First-principles data

Calculations on HCl-mediated Sn–O bond scission in aqueous Sn(OH)3-OSn(OH)2CH3 (a molecular model of a tin-oxo photoresist) (3 further explicit waters, etchant at 1 mol/L, its parts already together, a path on which the metal first binds the new group) with ωB97M-V/SMD//B3LYP-D4 (remark: this method missed its lab check; the change with temperature is unreliable; the metal has fewer neighbors than in many solids, so may react far more easily than its film; the metal may hold too few waters; ωB97M-V's barriers on metals are below measured ones; forms with a further bridge, which can be much lower, were left out) yield a largest free energy barrier at 80 °C measured from the reactants or any preceding minimum of 32.5 kJ mol⁻¹ and a log10(k_Eyring/s⁻¹) per bond at 80 °C with 1 mol/L pre-associated etchant of 8.1.
Calculations on the F⁻-induced scission of the Zr–O bond of Zr(OH)3-OSi(OH)3 (a model cluster for Zr silicate) in water (3 further explicit waters, etchant at 1 mol/L, a path on which the metal first binds the new group) with ωB97M-V/SMD//B3LYP-D4 (remark: this method missed its lab check; the change with temperature is unreliable; the metal has fewer neighbors than in many solids, so may react far more easily than its film; the metal may hold too few waters; ωB97M-V's barriers on metals are below measured ones; forms with a further bridge, which can be much lower, were left out) yield a largest free energy barrier at 80 °C measured from the reactants or any preceding minimum of 51.5 kJ mol⁻¹ and a log10 of the Eyring rate constant per bond (s⁻¹) at 80 °C and 1 M etchant of 5.3.